Calculated properties

| compound | space group | theory | magnetization M [μB per atom] |
|---|---|---|---|
| Bi3CsPt3 | #164 | r2SCAN+rVV10 | 0.00 |
| Br6Cs7I5V2 | #12 | r2SCAN+U | 0.00 |
| BiCdIO2 | #38 | r2SCAN+D4 | 0.00 |
| Cl6Cs3Lu | #14 | DFT (PBE) | 0.00 |
| Be2Mn2P3Rb | #99 | r2SCAN+rVV10 | 0.00 |
| MnPdP | P4/nmm | r2SCAN+rVV10 | 0.67 |
| AlBO3 | #15 | hybrid DFT (HSE06) | 0.00 |
| CsAlSeI2 | Pnma | DFT (PBE) | 0.00 |